Computed values

MACE-MPA-0 (machine-learned potential) predicts that tetragonal RuNi4Al5 (space group P4/mmm) has a lowest zone-center optical phonon frequency (negative if imaginary) of 85.05 cm^-1.
r²SCAN gives a neutral interstitial carbon atom in tetragonal RuRhPt6 (space group P4/mmm) (32 atoms per supercell) a largest displacement of a host atom of 0.111 Å.
r²SCAN+D4 gives a neutral Se-on-S antisite (site 7 of 7) in Cd5Zn3S7Se (space group P3m1) (48-atom cell, from the pure elements) (remark: doubtful: it includes the strain energy of another functional's geometry) a formation enthalpy of 0.2 eV.
PET-MAD-S 1.6 (machine-learned potential) gives a neutral interstitial argon atom in rhombohedral In3Se2 (space group R-3m) (35-atom supercell, In-rich conditions) a formation enthalpy of 2.1 eV.
HSE gives HgZnC4N4Se4 (space group P1) a unit cell dimension a of 11.35 Å and a unit-cell parameter c of 5.367 Å.
GGA-PBEsol predicts that orthorhombic Hf2ZrFe6Al3 (space group Immm) has a Zr–neighbour distance averaged over the 8 closest atoms of 2.582 Å.
HSE predicts that tetragonal Co3Pt4Cu (space group P4/mmm) has a computed band gap of 0.0 eV.
HISS predicts that nitrogen on the boron site (7-fold site) in rhombohedral NiB4 (space group R-3m) (1 in every 52 substituted) has a near-Fermi-level density of states (DOS, window half-width ≈ 0.4 eV) of 0.091 states/eV per atom.
rVV10 predicts that orthorhombic InGaSe3 (space group Cmc21) has a mean atomic volume of 27 A^3/atom.
HSE gives the (100) surface of tetragonal Rb4KF5 (space group I4/mmm) (film thickness 5.9 Å) a computed band gap of 5.7 eV.
HSE predicts that the (11-20) surface of hexagonal LiBeAs (space group P63mc) (film thickness 5.8 Å) has a computed band gap of 1.1 eV.
vdW-DF-cx gives the (110) surface of tetragonal Sc2HfIr3 (space group P4/mmm) (film thickness 8.8 Å) (remark: doubtful: it includes the strain energy of another functional's geometry) a specific surface energy of 2.4 J m-2.
r²SCAN gives Zn3SSeTe (space group Imm2) an orientationally averaged effective hole mass (harmonic average) of 0.293 mₑ.
MACE-MPA-0 (machine-learned potential) predicts that Sn2PbTeO4Br2 (space group Amm2) (remark: doubtful: the cell and its end members may not have kept one structure) has a mixing energy relative to Pb3TeO4Br2 and Sn3TeO4Br2 in the Amm2 structure of 7.113 meV per atom.
r²SCAN predicts that the (10-11) surface of trigonal CaZn2Bi2 (space group P-3m1) (film thickness 10.4 Å) has a specific surface energy of 0.3 J m-2.
r²SCAN gives YbCo2 (space group Fd-3m) (remark: 4f moments left out) a near-Fermi-level density of states (DOS, window half-width ≈ 0.4 eV) of 0.860 states/eV per atom, a spin polarization ratio near the Fermi energy of -72.75 % and a largest local spin magnetic moment μ_spin of 1.622 Bohr magnetons.
WC predicts that a neutral H interstitial in TaPt2 (space group Immm) (27-atom cell, Ta-rich) (remark: doubtful: it includes the strain energy of another functional's geometry) has a formation enthalpy of 0.3 eV.
PET-OMat-S (machine-learned potential) predicts that hexagonal TaNbPd6 (space group P-6m2) has a heat of formation of -0.4 eV atom⁻¹.
WC predicts that a neutral hafnium vacancy in a sheet of HfTi2Te6 (36-atom supercell, referenced to the pure elements) (remark: doubtful: it includes the strain energy of another functional's geometry) has a formation enthalpy of 4.4 eV.
r²SCAN predicts that Ir3Pd5 (space group Cmmm) has a mean atomic volume of 15 A^3/atom.
r²SCAN+D3(BJ)-ATM gives the (0001) surface of hexagonal Mg2PdAl (space group P63/mmc) (film thickness 8.6 Å) an E_vac − E_F of 3.0 eV.
LDA predicts that indium on the chromium site in triclinic V2CrS6 (space group P-1) (1 in every 4 substituted) (remark: doubtful: it includes the strain energy of another functional's geometry) has a substitution energy of 2.5 eV.
GGA-PBEsol predicts that the (100) surface of tetragonal TbRh2B2C (space group I4/mmm) (film thickness 5.6 Å) has a near-Fermi-level density of states (DOS, window half-width ≈ 0.2 eV) of 1.420 states/eV per atom, a spin polarization ratio near the Fermi energy of -73.03 % and a largest local spin magnetic moment μ_spin of 5.869 Bohr magnetons.
MACE-MPA-0 (machine-learned potential) predicts that the (001) surface of tetragonal TiPd4Ni3Ge4 (space group P-42m) (film thickness 12.8 Å) has a specific surface energy of 0.9 J m-2.
HSE predicts that a (110) slab of NiCu4 (thickness ≈ 8 Å, indexed as {210} in the underlying cubic cell) has an E_vac − E_F of 4.3 eV.
r²SCAN gives Cd substituting for Sn in Pd9Ag2Sn (space group P4/mmm) (1 in 4) a near-Fermi-level density of states (DOS, window half-width ≈ 0.4 eV) of 0.815 states/eV per atom.
SG4 gives the (001) surface of Ba2Pb (space group Pnma) (10.6 Å film) an E_vac − E_F of 2.1 eV.
r²SCAN+D3(BJ) gives the (010) surface of monoclinic Fr2Zn2Te3 (space group C2/m) (film thickness 6.7 Å) (remark: doubtful: the cell's symmetry or starting geometry may have kept it from a lower structure) a valence band maximum below the vacuum level of 4.1 eV.
HSE gives Pb4SnS5 (space group C2/m) a minimum nearest-neighbour distance of 2.929 Å.
PBEsol+DMFT predicts that FeIr7 (space group Fm-3m) has a largest long-lived d-shell local moment in the paramagnetic state of 1.477 Bohr magnetons and a maximum short-time (τ = 0) d-shell moment of 2.256 Bohr magnetons.
PET-OMat-S (machine-learned potential) gives a neutral Ti vacancy (site 5 of 5) in Zr2Ti6Si7Ge (space group Cm) (32-atom cell, from the pure elements) a formation enthalpy of 3.1 eV.
r²SCAN gives the (100) surface of orthorhombic MgPd2 (space group Pnma) (film thickness 10.9 Å) an E_vac − E_F of 4.3 eV.